Computed values

a 3-atom Mg cluster on β-Si3N4(10-10) with 4.5 NH2 and 4.5 NH per nm², lowest heaped or upright form / r2SCAN+rVV10 / shortest Mg-Mg distance in the cluster: 3.02 Å / d_min to surface N: 2.20 Å / Bader net charge on the supported cluster (positive = electron-deficient): 0.27 e / cluster-projected net spin moment, Hirshfeld scheme: 0.0 Bohr magnetons / E_adh (vs. isolated cluster at its as-adsorbed geometry, positive if bound): 1.42 eV
Mg_5 on hydroxylated m-HfO2(-111) (2.3 terminal and 2.3 bridging OH groups per nm²), energetically best arrangement flat on the substrate / r2SCAN+rVV10 / shortest Mg-Mg distance in the cluster: 2.88 Å / d_min to surface O: 1.99 Å / cluster-projected net spin moment, Hirshfeld scheme: 0.0 Bohr magnetons / E_adh (vs. isolated cluster at its as-adsorbed geometry, positive if bound): 4.73 eV
a 6-atom Mg cluster on α-cristobalite SiO2(101) with 2.4 OSiMe3 and 2.4 OH per nm², lowest flat-lying form / r2SCAN+rVV10 (remark: the flat form isn't level) / shortest Mg-Mg distance in the cluster: 3.09 Å / d_min to surface H: 3.16 Å / Bader net charge on the supported cluster (positive = electron-deficient): 0.22 e / cluster-projected net spin moment, Hirshfeld scheme: 0.0 Bohr magnetons / E_adh (vs. isolated cluster at its as-adsorbed geometry, positive if bound): 0.56 eV
ZrN(100)-supported Mg_5 cluster (bare support), most stable three-dimensional or standing geometry / r2SCAN+rVV10 (remark: the program warned about an electronic state) / shortest Mg-Mg distance in the cluster: 3.08 Å / d_min to surface N: 2.24 Å / cluster-projected net spin moment, Hirshfeld scheme: 0.4 Bohr magnetons / E_adh (vs. isolated cluster at its as-adsorbed geometry, positive if bound): 6.06 eV
6-atom Mg cluster on the clean buckled-dimer Ge(100)-p(2×2) surface, most stable three-dimensional or standing geometry / r2SCAN+rVV10 (remark: may include a change of the surface itself; an atom lies within the surface) / shortest Mg-Mg distance in the cluster: 2.85 Å / d_min to surface Ge: 2.60 Å / cluster-projected net spin moment, Hirshfeld scheme: 0.0 Bohr magnetons / E_adh (vs. isolated cluster at its as-adsorbed geometry, positive if bound): 9.92 eV
Mg_2 on clean tetragonal W2N(001) (β-Mo2N structure), energetically best arrangement flat on the substrate / GGA-PBEsol (remark: the surface is metastable, as it has a lower form) / shortest Mg-Mg distance in the cluster: 3.10 Å / d_min to surface N: 2.12 Å / Bader net charge on the supported cluster (positive = electron-deficient): 2.11 e / cluster-projected net spin moment, Hirshfeld scheme: 0.0 Bohr magnetons / E_adh (vs. isolated cluster at its as-adsorbed geometry, positive if bound): 4.24 eV